Simulation summary

Task: estimate the DFT (r2SCAN) result for orthorhombic Ba2Ga3Al5 (space group Ibam).
Answer: elastic stiffness constant C11 111 GPa, elastic stiffness constant C12 34.2 GPa, elastic stiffness constant C13 31.5 GPa, elastic stiffness constant C22 109 GPa, elastic stiffness constant C23 25.8 GPa and elastic stiffness constant C33 108 GPa

Task: estimate the r2SCAN+rVV10 result for orthorhombic CdZn3Se4 (space group Amm2).
Answer: elastic stiffness constant C44 33.6 GPa, elastic stiffness constant C55 32.7 GPa and elastic stiffness constant C66 14.5 GPa

Q: What does DFT (r2SCAN) give for Ho2S3 (space group P21/m)?
A: The elastic stiffness constant C44 is 41.6 GPa, the elastic stiffness constant C55 is 37.0 GPa, the elastic stiffness constant C66 is 26.0 GPa, the elastic stiffness constant C15 is -0.3 GPa, the elastic stiffness constant C25 is -0.7 GPa and the elastic stiffness constant C35 is 1.3 GPa.

Q: What does DFT (r2SCAN) give for orthorhombic Mg6Pt5 (space group Cmmm) (remark: elastically unstable)?
A: The elastic stiffness constant C11 is 193 GPa, the elastic stiffness constant C12 is 45.7 GPa, the elastic stiffness constant C13 is 84.4 GPa, the elastic stiffness constant C22 is 183 GPa, the elastic stiffness constant C23 is 79.4 GPa and the elastic stiffness constant C33 is 193 GPa.

Task: estimate the DFT (r2SCAN) result for monoclinic TiCoPd (space group C2/m).
Answer: elastic stiffness constant C44 92.5 GPa, elastic stiffness constant C55 68.0 GPa, elastic stiffness constant C66 81.9 GPa, elastic stiffness constant C15 -5.8 GPa, elastic stiffness constant C25 -8.7 GPa and elastic stiffness constant C35 27.1 GPa

Task: estimate the DFT (r2SCAN) result for monoclinic Y6RhP2Se3 (space group C2/m).
Answer: elastic stiffness constant C44 71.0 GPa, elastic stiffness constant C55 40.1 GPa, elastic stiffness constant C66 41.0 GPa, elastic stiffness constant C15 11.9 GPa, elastic stiffness constant C25 -5.8 GPa and elastic stiffness constant C35 -4.2 GPa

Task: estimate the r2SCAN+rVV10 result for Sr2ZnHfSe5 (space group Cmc21).
Answer: elastic stiffness constant C11 113 GPa, elastic stiffness constant C12 26.5 GPa, elastic stiffness constant C13 30.9 GPa, elastic stiffness constant C22 73.2 GPa, elastic stiffness constant C23 35.5 GPa and elastic stiffness constant C33 67.9 GPa

Q: What does r2SCAN+U give for calcium ferrite-type NaTi2O4?
A: The elastic stiffness constant C44 is 90.9 GPa, the elastic stiffness constant C55 is 77.4 GPa and the elastic stiffness constant C66 is 77.0 GPa.

Task: estimate the r2SCAN+rVV10 result for C9H10O4 (space group P-1).
Answer: elastic stiffness constant C45 -2.3 GPa, elastic stiffness constant C46 2.9 GPa and elastic stiffness constant C56 1.0 GPa

Q: What does DFT (r2SCAN) give for triclinic MgSb2O2(PO4)2 (space group P1)?
A: The elastic stiffness constant C11 is 132 GPa, the elastic stiffness constant C12 is 47.2 GPa, the elastic stiffness constant C13 is 26.4 GPa, the elastic stiffness constant C22 is 123 GPa, the elastic stiffness constant C23 is 40.0 GPa and the elastic stiffness constant C33 is 63.4 GPa.

Task: estimate the DFT (r2SCAN) result for cubic BaGd2O4 (space group Fd-3m).
Answer: elastic stiffness constant C11 132 GPa, elastic stiffness constant C12 94.5 GPa and elastic stiffness constant C44 45.8 GPa

Task: estimate the DFT (r2SCAN) result for trigonal Ta10Al6B (space group P-31m).
Answer: elastic stiffness constant C11 328 GPa, elastic stiffness constant C12 137 GPa, elastic stiffness constant C13 104 GPa, elastic stiffness constant C33 365 GPa, elastic stiffness constant C44 108 GPa and elastic stiffness constant C15 25.9 GPa